First-principles data

r2SCAN+rVV10 gives the reaction Ti-O + NH3 → Ti-NH2 + H-O of one molecule with one Ti-O bond in TiO2 (amorphous) (at one 1.92 Å bond picked for a low transition state, with the attacked Ti bonded to 5 O, and the leaving O to 3 Ti at angles of 105° and 114° to the bond, before the molecule comes) (remark: a learned potential made the glass) a Bader charge of the attacked Ti of 2.29 e and a Bader charge of the leaving O of -1.18 e.
r2SCAN+rVV10 predicts that the reaction Ti-O + H2O → Ti-OH + H-O of one molecule with one Ti-O bond in SrTiO3 (amorphous) (at one 1.8 Å bond picked for a low transition state, with the attacked Ti bonded to 5 O, and the leaving O to 1 Ti and 3 Sr at angles of 100°, 100° and 106° to the bond, before the molecule comes) (remark: a learned potential made the glass) has a Bader charge of the attacked Ti of 2.22 e and a Bader charge of the leaving O of -1.27 e.